Computed values

r2SCAN-L run on Pd2InGa (space group P4/mmm) finished: D(E) averaged from about 0.2 eV below to about 0.2 eV above EF = 0.391 states/eV per atom, mean carrier speed at the Fermi energy = 7.445 10⁵ m/s
DFT-PBEsol run on Mg6TiO8 (space group Fm-3m) finished: average volume per atom = 10.0 Å^3/atom
DFT-PBEsol run on rhombohedral KSbSe₂ (space group R3̄m, no. 166) finished: theoretical minimum direct band gap = 1.101 eV
DFT-PBEsol run on hexagonal ScRh₃ (space group P6₃/mmc, no. 194) finished: ρ(300 K) = 16.0 μΩ·cm
HISS run on La2MnFeO6 (space group R-3) finished: largest single-site spin moment (m_max) = 3.542 μ_B
r2SCAN+D3(BJ) run on monoclinic Sb₃InSe₂S₂Te₂ (space group Cm, no. 8) (remark: doubtful) finished: electron band mass = 0.20 m_0
DFT-PBEsol run on tetragonal MgHf₂Ti (space group P4/mmm, no. 123) finished: Debye temperature ΘD from the average sound velocity = 267.1 K
PET-MAD-S 1.6 (machine-learned potential) run on tetragonal CaLa₂Zn₃ (space group P4/mmm, no. 123) finished: isotropic shear modulus μ (Hill approximation) = 18.66 GPa, E_Hill = 48.40 GPa, single-crystal elastic constant C11 = 53.59 GPa, single-crystal elastic constant C12 = 31.04 GPa, single-crystal elastic constant C13 = 31.96 GPa, single-crystal elastic constant C33 = 62.12 GPa